tetragonal Ti2Nb2CN3 (I4/mmm) by MS2 => electronic density of states near the Fermi level (within about 0.4 eV) 0.398 states/eV per atom
tetragonal La6PbSn (P4/mmm) by LAK => electronic density of states near the Fermi level (within about 0.4 eV) 1.194 states/eV per atom
Na4PtO4 (I4/m) by r2SCAN (remark: doubtful: a missing or small moment may come from starting with too little spin, or none) => electronic density of states near the Fermi level (within about 0.4 eV) 0.718 states/eV per atom
hexagonal NbMoN2 (P63/mmc) by PBE => electronic density of states near the Fermi level (within about 0.4 eV) 0.339 states/eV per atom
rhombohedral Hf3ZrMo2N6 (R3), Pb_Zr, substituted fraction x = 1/4 by r2SCAN => electronic density of states near the Fermi level (within about 0.4 eV) 0.383 states/eV per atom
tetragonal Zr2Au (I4/mmm), Cd_Au, substituted fraction x = 1/9 by r2SCAN => electronic density of states near the Fermi level (within about 0.4 eV) 0.635 states/eV per atom
antiferrodistortive EuTiO3, N_O (6-fold site), 16.7% N substitution by PBE => electronic density of states near the Fermi level (within about 0.4 eV) 0.606 states/eV per atom, spin polarization P close to the Fermi level 98.83 %, total spin moment per cell 13 μ_B, maximum site-projected spin moment 6.395 μ_B
orthorhombic Cu7AgCd4 (Amm2) by PBE => electronic density of states near the Fermi level (within about 0.4 eV) 0.354 states/eV per atom
orthorhombic Mo3VS8 (Pmm2), Re_Mo (site 1 of 3), substituted fraction x = 1/6 by vdW-DF-C09 => electronic density of states near the Fermi level (within about 0.4 eV) 0.286 states/eV per atom
FeTeS (P21/c) by PBE (remark: doubtful) => electronic density of states near the Fermi level (within about 0.4 eV) 0.536 states/eV per atom
rhombohedral Li4MgHg2Ge (R3m) by PBEsol => electronic density of states near the Fermi level (within about 0.4 eV) 0.247 states/eV per atom
tetragonal Mn2CoCuSb2 (P-4m2) by PBE => electronic density of states near the Fermi level (within about 0.4 eV) 0.336 states/eV per atom, spin polarization P close to the Fermi level 60.34 %, maximum site-projected spin moment 3.516 μ_B
orthorhombic Hf2TiC3 (Immm) by LDA => electronic density of states near the Fermi level (within about 0.4 eV) 0.157 states/eV per atom
Sn3Si5 (R3) by LDA => electronic density of states near the Fermi level (within about 0.4 eV) 0.243 states/eV per atom
delta-Pd2Al3 by r2SCAN => electronic density of states near the Fermi level (within about 0.4 eV) 0.225 states/eV per atom
orthorhombic W2GeSi3 (Cmmm), neutral Ge_Si (next to 1 Ge, 4 Si and 5 W), calculated in a cell of 24 atoms by PBE => electronic density of states near the Fermi level (within about 0.4 eV) 0.173 states/eV per atom